[r2SCAN meta-GGA] Sr₂Pd₄PtSn₃ [P4̄m2, tetragonal]: spectral reflectance R(λ) at 450 nm = 47 %, spectral reflectance R(λ) at 550 nm = 57 %, spectral reflectance R(λ) at 633 nm = 62 %, spectral reflectance R(λ) at 650 nm = 62 %
[r2SCAN meta-GGA] Sr₂CuAg₄Al₅ [Amm2, orthorhombic]: spectral reflectance R(λ) at 450 nm = 58 %, spectral reflectance R(λ) at 550 nm = 60 %, spectral reflectance R(λ) at 633 nm = 60 %, spectral reflectance R(λ) at 650 nm = 60 %
[r2SCAN+rVV10] Ba₃BiO [Pm3̄m, cubic]: spectral reflectance R(λ) at 450 nm = 34 %, spectral reflectance R(λ) at 550 nm = 26 %, spectral reflectance R(λ) at 633 nm = 17 %, spectral reflectance R(λ) at 650 nm = 15 %
[r2SCAN meta-GGA] Pd2Cu2Sb [R-3m]: spectral reflectance R(λ) at 450 nm = 39 %, spectral reflectance R(λ) at 550 nm = 44 %, spectral reflectance R(λ) at 633 nm = 58 %, spectral reflectance R(λ) at 650 nm = 61 %
[r2SCAN meta-GGA] Sc₆Ni₅Ga [Cmmm, orthorhombic]: spectral reflectance R(λ) at 450 nm = 40 %, spectral reflectance R(λ) at 550 nm = 34 %, spectral reflectance R(λ) at 633 nm = 34 %, spectral reflectance R(λ) at 650 nm = 35 %
[r2SCAN meta-GGA] Hf₂TaAu [P4/mmm, tetragonal]: spectral reflectance R(λ) at 450 nm = 49 %, spectral reflectance R(λ) at 550 nm = 54 %, spectral reflectance R(λ) at 633 nm = 56 %, spectral reflectance R(λ) at 650 nm = 58 %
[r2SCAN meta-GGA] TaNbSb₄ [Cm, monoclinic]: spectral reflectance R(λ) at 450 nm = 51 %, spectral reflectance R(λ) at 550 nm = 48 %, spectral reflectance R(λ) at 633 nm = 49 %, spectral reflectance R(λ) at 650 nm = 49 %
[r2SCAN meta-GGA] La₂Pd₆GaB [Pmmn, orthorhombic]: spectral reflectance R(λ) at 450 nm = 45 %, spectral reflectance R(λ) at 550 nm = 48 %, spectral reflectance R(λ) at 633 nm = 50 %, spectral reflectance R(λ) at 650 nm = 50 %
[r2SCAN meta-GGA] TaMn₂Ni₉ [P4/mmm, tetragonal]: spectral reflectance R(λ) at 450 nm = 61 %, spectral reflectance R(λ) at 550 nm = 59 %, spectral reflectance R(λ) at 633 nm = 60 %, spectral reflectance R(λ) at 650 nm = 59 %
[r2SCAN meta-GGA] ScFe₂Ga₂C [P4/mmm, tetragonal]: spectral reflectance R(λ) at 450 nm = 45 %, spectral reflectance R(λ) at 550 nm = 42 %, spectral reflectance R(λ) at 633 nm = 45 %, spectral reflectance R(λ) at 650 nm = 46 %
[r2SCAN meta-GGA] Sc₅TaIr₆ [Immm, orthorhombic]: spectral reflectance R(λ) at 450 nm = 42 %, spectral reflectance R(λ) at 550 nm = 45 %, spectral reflectance R(λ) at 633 nm = 55 %, spectral reflectance R(λ) at 650 nm = 57 %
[r2SCAN meta-GGA] MgPd₉Bi₂ [P4/mmm, tetragonal]: spectral reflectance R(λ) at 450 nm = 65 %, spectral reflectance R(λ) at 550 nm = 66 %, spectral reflectance R(λ) at 633 nm = 64 %, spectral reflectance R(λ) at 650 nm = 64 %
[r2SCAN meta-GGA] La₂ZrAg [P4/mmm, tetragonal]: spectral reflectance R(λ) at 450 nm = 62 %, spectral reflectance R(λ) at 550 nm = 63 %, spectral reflectance R(λ) at 633 nm = 68 %, spectral reflectance R(λ) at 650 nm = 69 %
[r2SCAN meta-GGA] ScZr₃ [Pmm2, orthorhombic]: spectral reflectance R(λ) at 450 nm = 59 %, spectral reflectance R(λ) at 550 nm = 61 %, spectral reflectance R(λ) at 633 nm = 59 %, spectral reflectance R(λ) at 650 nm = 58 %
[r2SCAN meta-GGA] Zr₃Pd₄ [R3̄, rhombohedral]: spectral reflectance R(λ) at 450 nm = 42 %, spectral reflectance R(λ) at 550 nm = 43 %, spectral reflectance R(λ) at 633 nm = 51 %, spectral reflectance R(λ) at 650 nm = 53 %
[r2SCAN meta-GGA] Er₆Ni₂Sn [Immm, orthorhombic]: spectral reflectance R(λ) at 450 nm = 49 %, spectral reflectance R(λ) at 550 nm = 52 %, spectral reflectance R(λ) at 633 nm = 55 %, spectral reflectance R(λ) at 650 nm = 55 %
[r2SCAN+rVV10] Ti₃Se₂ [I4/mmm, tetragonal]: spectral reflectance R(λ) at 450 nm = 38 %, spectral reflectance R(λ) at 550 nm = 38 %, spectral reflectance R(λ) at 633 nm = 43 %, spectral reflectance R(λ) at 650 nm = 42 %
[r2SCAN meta-GGA] Ni₂AuIn [P4/mmm, tetragonal]: spectral reflectance R(λ) at 450 nm = 48 %, spectral reflectance R(λ) at 550 nm = 54 %, spectral reflectance R(λ) at 633 nm = 57 %, spectral reflectance R(λ) at 650 nm = 58 %
[r2SCAN meta-GGA] Zr₂IrSi₂ [P4/mbm, tetragonal]: spectral reflectance R(λ) at 450 nm = 49 %, spectral reflectance R(λ) at 550 nm = 49 %, spectral reflectance R(λ) at 633 nm = 50 %, spectral reflectance R(λ) at 650 nm = 50 %
[r2SCAN meta-GGA] MnPt₆In [Fm3̄m, cubic]: spectral reflectance R(λ) at 450 nm = 64 %, spectral reflectance R(λ) at 550 nm = 66 %, spectral reflectance R(λ) at 633 nm = 64 %, spectral reflectance R(λ) at 650 nm = 63 %
[r2SCAN meta-GGA] La₆RuIr [R3̄, rhombohedral]: spectral reflectance R(λ) at 450 nm = 50 %, spectral reflectance R(λ) at 550 nm = 53 %, spectral reflectance R(λ) at 633 nm = 57 %, spectral reflectance R(λ) at 650 nm = 58 %
[r2SCAN meta-GGA] Sr₄ZnIn₃ [P4/mmm, tetragonal]: spectral reflectance R(λ) at 450 nm = 61 %, spectral reflectance R(λ) at 550 nm = 60 %, spectral reflectance R(λ) at 633 nm = 61 %, spectral reflectance R(λ) at 650 nm = 62 %
[r2SCAN meta-GGA] FeRu₂Al₃ [P4/mmm, tetragonal]: spectral reflectance R(λ) at 450 nm = 46 %, spectral reflectance R(λ) at 550 nm = 50 %, spectral reflectance R(λ) at 633 nm = 50 %, spectral reflectance R(λ) at 650 nm = 50 %
[r2SCAN meta-GGA] Y₂Au₃Ga₄Al [P4̄m2, tetragonal]: spectral reflectance R(λ) at 450 nm = 49 %, spectral reflectance R(λ) at 550 nm = 54 %, spectral reflectance R(λ) at 633 nm = 55 %, spectral reflectance R(λ) at 650 nm = 56 %
[r2SCAN meta-GGA] LaNb2Ir2 [I4/mmm]: spectral reflectance R(λ) at 450 nm = 49 %, spectral reflectance R(λ) at 550 nm = 52 %, spectral reflectance R(λ) at 633 nm = 52 %, spectral reflectance R(λ) at 650 nm = 52 %
[r2SCAN meta-GGA] NiIrCuSn [F4̄3m, cubic]: spectral reflectance R(λ) at 450 nm = 48 %, spectral reflectance R(λ) at 550 nm = 49 %, spectral reflectance R(λ) at 633 nm = 49 %, spectral reflectance R(λ) at 650 nm = 51 %
[r2SCAN meta-GGA] TaGa [Cmcm, orthorhombic]: spectral reflectance R(λ) at 450 nm = 47 %, spectral reflectance R(λ) at 550 nm = 50 %, spectral reflectance R(λ) at 633 nm = 52 %, spectral reflectance R(λ) at 650 nm = 52 %
[r2SCAN meta-GGA] Au₄Zn₃In [Pmma, orthorhombic]: spectral reflectance R(λ) at 450 nm = 79 %, spectral reflectance R(λ) at 550 nm = 76 %, spectral reflectance R(λ) at 633 nm = 75 %, spectral reflectance R(λ) at 650 nm = 75 %
[r2SCAN meta-GGA] ScCu₂P₂ [P3̄m1, trigonal]: spectral reflectance R(λ) at 450 nm = 35 %, spectral reflectance R(λ) at 550 nm = 35 %, spectral reflectance R(λ) at 633 nm = 35 %, spectral reflectance R(λ) at 650 nm = 34 %
[r2SCAN meta-GGA] YNiZnSi₂ [I4̄m2, tetragonal]: spectral reflectance R(λ) at 450 nm = 47 %, spectral reflectance R(λ) at 550 nm = 43 %, spectral reflectance R(λ) at 633 nm = 51 %, spectral reflectance R(λ) at 650 nm = 53 %
[r2SCAN+U] Sr₂FeAlO₆ [P4/mmm, tetragonal]: spectral reflectance R(λ) at 450 nm = 31 %, spectral reflectance R(λ) at 550 nm = 23 %, spectral reflectance R(λ) at 633 nm = 17 %, spectral reflectance R(λ) at 650 nm = 17 %
[r2SCAN+rVV10] Ca₂SbAs₂ [P4/mbm, tetragonal]: spectral reflectance R(λ) at 450 nm = 51 %, spectral reflectance R(λ) at 550 nm = 48 %, spectral reflectance R(λ) at 633 nm = 42 %, spectral reflectance R(λ) at 650 nm = 43 %